Computed values

Task: estimate the HISS result for the vacancy–lanthanum complex (V_O–La_Hf) in m-hafnium dioxide (at the O site with 3 Hf neighbors (average distance 2.08 Å), spin moment 1 μB in the 0 charge state and 0 μB in the -1 charge state) (remark: such values missed their lab check).
Answer: relaxation energy in charge state 0, from the equilibrium geometry of charge state -1 1.02 eV, Huang–Rhys factor in charge state 0, starting from the geometry of charge state -1 29, effective phonon energy ħΩ in charge state 0, along the 0/-1 configuration coordinate 28 meV, relaxation energy in charge state -1, from the equilibrium geometry of charge state 0 0.97 eV, Huang–Rhys factor in charge state -1, starting from the geometry of charge state 0 29 and effective phonon energy ħΩ in charge state -1, along the 0/-1 configuration coordinate 27 meV

Q: What does HSE give for boron at an interstitial site in 4H-silicon carbide [P6_3mc, no. 186] (total magnetization (μB): 0 for q = +1, 1 for q = 0, metastable minimum for q = +1) (remark: one charge is never the lowest (negative U); such values missed their lab check)?
A: The relaxation energy in charge state +1, from the equilibrium geometry of charge state 0 is 0.56 eV, the Huang–Rhys factor in charge state +1, starting from the geometry of charge state 0 is 10, the effective phonon energy ħΩ in charge state +1, along the +1/0 configuration coordinate is 50 meV, the relaxation energy in charge state 0, from the equilibrium geometry of charge state +1 is 0.44 eV, the Huang–Rhys factor in charge state 0, starting from the geometry of charge state +1 is 8.0 and the effective phonon energy ħΩ in charge state 0, along the +1/0 configuration coordinate is 49 meV.

Task: estimate the HISS result for W on Ga's site in zinc-blende GaP [F-43m] (net spin 2 μB at charge +1 and 1 μB at charge 0) (remark: such values missed their lab check).
Answer: relaxation energy in charge state +1, from the equilibrium geometry of charge state 0 0.09 eV, Huang–Rhys factor in charge state +1, starting from the geometry of charge state 0 3.5, effective phonon energy ħΩ in charge state +1, along the +1/0 configuration coordinate 23 meV, relaxation energy in charge state 0, from the equilibrium geometry of charge state +1 0.10 eV, Huang–Rhys factor in charge state 0, starting from the geometry of charge state +1 3.5 and effective phonon energy ħΩ in charge state 0, along the +1/0 configuration coordinate 24 meV

Task: estimate the DD-r²SCAN result for ruthenium replacing gallium in wurtzite gallium(III) nitride [P6_3mc, no. 186] (total spin moment of 0 μB in the +1 charge state and 1 μB in the 0 charge state) (remark: such values missed their lab check).
Answer: relaxation energy in charge state +1, from the equilibrium geometry of charge state 0 0.68 eV, Huang–Rhys factor in charge state +1, starting from the geometry of charge state 0 13, effective phonon energy ħΩ in charge state +1, along the +1/0 configuration coordinate 46 meV, relaxation energy in charge state 0, from the equilibrium geometry of charge state +1 0.68 eV, Huang–Rhys factor in charge state 0, starting from the geometry of charge state +1 14 and effective phonon energy ħΩ in charge state 0, along the +1/0 configuration coordinate 45 meV

Task: estimate the HISS result for rhenium replacing silicon in beta-silicon nitride (total spin moment of 0 μB in the -3 charge state and 1 μB in the -4 charge state) (remark: one charge is never the lowest (negative U); an unsure charge correction; such values missed their lab check).
Answer: relaxation energy in charge state -3, from the equilibrium geometry of charge state -4 1.49 eV, Huang–Rhys factor in charge state -3, starting from the geometry of charge state -4 30, effective phonon energy ħΩ in charge state -3, along the -3/-4 configuration coordinate 45 meV, relaxation energy in charge state -4, from the equilibrium geometry of charge state -3 1.15 eV, Huang–Rhys factor in charge state -4, starting from the geometry of charge state -3 31 and effective phonon energy ħΩ in charge state -4, along the -3/-4 configuration coordinate 32 meV

Q: What does DD-r²SCAN give for the copper–carbon complex (Cu_i–C_Si) in diamond cubic silicon (total spin moment of 0 μB in the +1 charge state and 1 μB in the 0 charge state) (remark: one charge is never the lowest (negative U); the pair isn't bound at some charges; such values missed their lab check)?
A: The relaxation energy in charge state +1, from the equilibrium geometry of charge state 0 is 0.03 eV, the Huang–Rhys factor in charge state +1, starting from the geometry of charge state 0 is 1.0, the effective phonon energy ħΩ in charge state +1, along the +1/0 configuration coordinate is 34 meV, the relaxation energy in charge state 0, from the equilibrium geometry of charge state +1 is 0.03 eV, the Huang–Rhys factor in charge state 0, starting from the geometry of charge state +1 is 0.93 and the effective phonon energy ħΩ in charge state 0, along the +1/0 configuration coordinate is 32 meV.

Q: What does HISS give for osmium replacing silicon in alpha-quartz silicon dioxide [P3_221, no. 154] (total magnetization (μB): 3 for q = -1, 2 for q = -2, metastable minimum for q = -2) (remark: such values missed their lab check)?
A: The relaxation energy in charge state -1, from the equilibrium geometry of charge state -2 is 1.14 eV, the Huang–Rhys factor in charge state -1, starting from the geometry of charge state -2 is 25, the effective phonon energy ħΩ in charge state -1, along the -1/-2 configuration coordinate is 36 meV, the relaxation energy in charge state -2, from the equilibrium geometry of charge state -1 is 1.05 eV, the Huang–Rhys factor in charge state -2, starting from the geometry of charge state -1 is 23 and the effective phonon energy ħΩ in charge state -2, along the -1/-2 configuration coordinate is 35 meV.

Q: What does DD-r²SCAN give for the vacancy–aluminum complex (V_O–Al_Zn) in InGaZnO4 (IGZO) [P2/m, no. 10] (ordered cation arrangement, at the O site with 3 In and 1 Zn nearest neighbours, mean distance 2.12 Å, net magnetization 1 μB in charge state +2 and 0 μB in charge state +1, metastable structure in charge state +1) (remark: one charge is never the lowest (negative U); the pair isn't bound at some charges; such values missed their lab check)?
A: The relaxation energy in charge state +2, from the equilibrium geometry of charge state +1 is 1.01 eV, the Huang–Rhys factor in charge state +2, starting from the geometry of charge state +1 is 39, the effective phonon energy ħΩ in charge state +2, along the +2/+1 configuration coordinate is 21 meV, the relaxation energy in charge state +1, from the equilibrium geometry of charge state +2 is 0.79 eV, the Huang–Rhys factor in charge state +1, starting from the geometry of charge state +2 is 28 and the effective phonon energy ħΩ in charge state +1, along the +2/+1 configuration coordinate is 22 meV.